Calculations on tetragonal CeIn5Ir (#123) with r2SCAN yield a density of states N(E) averaged over approximately EF ± 0.4 eV of 0.567 states/eV per atom, a spin polarisation in the vicinity of the Fermi level of 32.36 % and a maximum spin magnetic moment on a single atom of 0.932 μB.

With HSE06, we obtain for an Y substitutional on Sr (Y_Sr) (6-fold site) in monoclinic MoO5Sr2 (#12) (on 1 of 8 sublattice sites) a cell parameter a of 12.46 angstrom, a b-axis lattice constant of 6.220 angstrom, a lattice constant c of 7.103 angstrom, a mean dopant–neighbour distance over the 6 closest atoms of 2.355 angstrom and a relative change in volume per atom of -3.261 %.

With LDA, we obtain for a (100)-oriented surface of tetragonal Ag2Au2BiSn (#107) (thickness t = 8.3 Å) a density of states N(E) averaged over approximately EF ± 0.2 eV of 0.417 states/eV per atom.

Calculations on tetragonal CuHfMoTi (#99) with HISS yield a density of states N(E) averaged over approximately EF ± 0.4 eV of 0.687 states/eV per atom.

With r2SCAN, we obtain for a (100)-oriented surface of monoclinic Co3Ni2Pt (#12) (thickness t = 11.4 Å) a mean distance to the closest neighbouring atom of 2.420 angstrom, a film thickness measured between the outermost atomic centers of 10.06 angstrom and a smallest interatomic separation of 2.321 angstrom.

Calculations on a nanosheet of CrO6Pd2 with r2SCAN yield a cell parameter a of 2.982 angstrom, a b-axis lattice constant of 15.60 angstrom and a thickness d from the bottommost to the topmost atom of 1.982 angstrom.

With r2SCAN+rVV10, we obtain for a (010)-oriented surface of monoclinic PZO (PbZrO3) (#14) (thickness t = 11.1 Å) an ionization potential (IP) of 5.2 eV.

Calculations on a sheet of TaSn3SSe7 (Pm) (1 layer) with rVV10 yield a density of states N(E) averaged over approximately EF ± 0.2 eV of 0.164 states/eV per atom.

Calculations on a (100)-oriented surface of tetragonal CaNiRhSi2 (#119) (thickness t = 5.9 Å) with LDA yield a density of states N(E) averaged over approximately EF ± 0.2 eV of 0.526 states/eV per atom.

Calculations on the (10-10) surface of Ca3Pd2Ga3Ge (P-62m) (6.3 Å film) with LDA yield a workfunction of 2.5 eV.

With r2SCAN+D3(BJ)-ATM, we obtain for a Sb substitutional on Se (Sb_Se) (site 4 of 4) in monoclinic HfSe8TaZr2 (#12) (on 1 of 16 sublattice sites) (remark: doubtful) a substitutional energy of 2.6 eV.

With HSE06, we obtain for In substituting for Al (next to 2 P and 2 Sb) in Ga4Al2P3Sb3 (Cm) (1 in 6) (remark: doubtful: it includes the strain energy of another functional's geometry) a substitutional energy of 0.4 eV.

With MS0, we obtain for a W substitutional on Mo (W_Mo) (next to 4 S and 2 Se) in orthorhombic Mo3ReS4Se4 (#44) (on 1 of 6 sublattice sites) (remark: doubtful: the average over energy may be far from the value at the Fermi level itself, and can even change the other way) a density of states N(E) averaged over approximately EF ± 0.4 eV of 0.230 states/eV per atom.

Calculations on a (100)-oriented surface of orthorhombic BiO3V (#62) (thickness t = 5.6 Å) with HSE12 yield a maximum spin magnetic moment on a single atom of 1.482 μB.

With MACE-MPA-0 (machine-learned potential), we obtain for CuAuLi8 (I41/a) an AuLi4–CuLi4 mixing energy (I4/m endmembers as reference) of -0.101 meV per atom.

Calculations on Rh3Sn (P63/mmc) with r2SCAN yield a mean atomic volume of 15 Å^3/atom.

With HSE06, we obtain for trigonal Pd2Se6Te (#162) a density of states N(E) averaged over approximately EF ± 0.2 eV of 0.348 states/eV per atom.

With PBEsol, we obtain for rhombohedral KS2Ti (#160) a formation energy per atom of -1.4 eV per atom.

With r2SCAN+SOC, we obtain for a (111)-oriented surface of cubic GaSc3 (#221) (thickness t = 10.0 Å) a density of states N(E) averaged over approximately EF ± 0.2 eV of 1.446 states/eV per atom.

With TASK, we obtain for an O substitutional on N (O_N) in a sheet of AlB2N3 (8.33% O substitution) an ionization potential (IP) of 2.0 eV.

Calculations on a neutral Co vacancy in ScCo4Al8 (I4/mmm) (26-atom cell, from the pure elements) with r2SCAN+rVV10 yield an E_form of 1.6 eV.

Calculations on a (100)-oriented surface of orthorhombic dicobalt germanide (Co2Ge) (#62) (thickness t = 9.9 Å) with HSE06 yield a net magnetization of 1.0 μB per atom.

With r2SCAN+D3(BJ)-ATM, we obtain for an O substitutional on Cl (O_Cl) (site 2 of 2) in monoclinic AuCl2IRb4 (#10) (on 1 of 8 sublattice sites) (remark: doubtful: it includes the strain energy of another functional's geometry) a substitutional energy of 3.2 eV.

Calculations on a neutral C interstitial (C_i) in tetragonal AgAu7Ga2Sb2 (#139) (24-atom host supercell) with r2SCAN+SOC yield a density of states N(E) averaged over approximately EF ± 0.4 eV of 0.358 states/eV per atom.